alpha-germanium, (P_Ge + Bi_Ge) complex, at the measured lattice, charge +1, spin 1/2, about Cs symmetry, nucleus: Ge with 3 Ge at 2.43 Å and 1 Bi at 2.70 Å, 4.48 Å from the atom with the most spin by r2SCAN on HSE06 geometries (remark: this charge is never the stable one; rough, as it's sensitive to the k-mesh; the isotropic part lacks core polarization) → ⁷³Ge Fermi contact hyperfine interaction -3.44 MHz, ⁷³Ge anisotropic hf coupling A_aniso (A∥ = A_iso + 2A_aniso) -3.45 MHz
α-quartz germania in P3121, No. 152, (Hf_Ge + Hf_Ge) complex, charge +1, spin 1/2, about C1 symmetry, nucleus: Ge with 4 O at 1.72 to 1.75 Å, 3.68 Å from the atom with the most spin by PBEsol on HSE06 geometries (remark: a lower, rearranged state exists; the isotropic part lacks core polarization) → ⁷³Ge Fermi contact hyperfine interaction 3.75 MHz, ⁷³Ge anisotropic hf coupling A_aniso (A∥ = A_iso + 2A_aniso) -0.10 MHz
zinc-blende Si0.5Ge0.5, (Va_Si + Sn_Ge) complex, an ordered alloy, charge -1, spin 1/2, about Cs symmetry, nucleus: Ge with 3 Si at 2.40 to 2.46 Å and 1 Sn at 2.94 Å, 3.75 Å from the atom with the most spin by r2SCAN on HSE06 geometries (remark: sensitive to the k-mesh; rough, as it's sensitive to the k-mesh; the isotropic part lacks core polarization) → ⁷³Ge Fermi contact hyperfine interaction 30.5 MHz, ⁷³Ge anisotropic hf coupling A_aniso (A∥ = A_iso + 2A_aniso) 1.65 MHz
bixbyite yttria, (Hf_Y + Ge_Y) complex, charge -1, spin 1/2, on the Y site with 6 O at a mean 2.28 Å and the Y site with 6 O at a mean 2.28 Å, about C1 symmetry, nucleus: Ge with 2 O at 1.91 to 1.95 Å, part of the defect and with the most spin by hybrid DFT (HSE06) (remark: the isotropic part lacks core polarization) → ⁷³Ge Fermi contact hyperfine interaction -51.9 MHz, ⁷³Ge anisotropic hf coupling A_aniso (A∥ = A_iso + 2A_aniso) -29.1 MHz